aqueous cleavage of the Si-O bond of Si(OH)3-OC2H5 (a cluster model of deposited SiO2) by HF with H3O⁺, microsolvated by 3 additional H2O, c(preassociated etchant) = 1 mol/L, associative path
functional: r2SCAN-D4/SMD//B3LYP-D4
remark: this method missed its lab check; the change with temperature is unreliable
log10 of the Eyring rate constant per bond (s⁻¹) at 80 °C and 1 M preassociated etchant: 3.0